nitrogen substituting for oxygen in amorphous InGaZnO4, at the position of a host O atom formerly bound to In (2.05 Å), In (2.06 Å) and In (2.12 Å); HSE06 (remark: a learned potential made the glass; not checked against measurements, and a related check on crystals missed; a single hole may be bound too weakly; one site in one model; includes a lasting rearrangement of the glass); donor level (0/+) below Ec: 1.17 eV; donor level (0/+) above Ev: 1.23 eV